DFT results

ordered Cu2SiTe0.5Se2.5 (P1) by r²SCAN → hole eff. mass (directional harmonic avg.) 0.253 m_e, Cu2SiSe3–Cu2SiTe3 mixing energy (Cc endmembers as reference) 16.96 meV/atom
Ba3CaNi (R-3m), Ni-site Co, site fraction 1/7 by GGA-PBEsol → N(E) within ~0.4 eV of E_F 0.918 states/eV per atom
RbLiTeCl6 (P312), neutral Kr in an interstitial position, 27-atom simulation cell by r²SCAN → largest atomic shift in the host crystal 0.507 Å
Ge2N2O (Cm), Ge-site Na, site fraction 1/12 by DD-PBE0 → calculated E_LUMO − E_HOMO 2.281 eV, net μ_spin per cell 3 μB, maximum site-projected spin moment 0.710 μB
FeAsSe (P21/c) by HSE → volume per atom 15.6 A^3/atom
La3CrAlS7 (P63), neutral O in an interstitial position, 24-atom simulation cell by r2SCAN+rVV10 → calculated largest gap near E_F 0.500 eV, calculated E_LUMO − E_HOMO 0.403 eV
ordered In0.25Ga0.75N(100) (I-42m), t_film = 11.6 Å by GGA-PBEsol → specific surface energy 2.16 J/m2
ordered Cd0.25Hg0.25Zn0.5S (Pm), neutral Cd-on-Zn antisite defect (site 2 of 2), 32-atom simulation cell by HSE → mean outward relaxation of the nearest neighbours around the defect 0.148 Å, largest atomic shift in the host crystal 0.159 Å
RbTlS (P3m1) by r²SCAN → calculated band gap 1.84 eV
TiNi12Sb3 (P4/mmm) by LDA → N(E) within ~0.4 eV of E_F 0.667 states/eV per atom
V2Ti2O7(010) (P-1), t_film = 15.0 Å by HSE (remark: doubtful: the cells may be in different spin or electronic states, so their differences needn't come from the stated change) → specific surface energy 0.64 J/m2
Au6Si (P4/mmm), Au-site Cu (site 2 of 3), site fraction 1/24 by r²SCAN → substitution energy -0.01 eV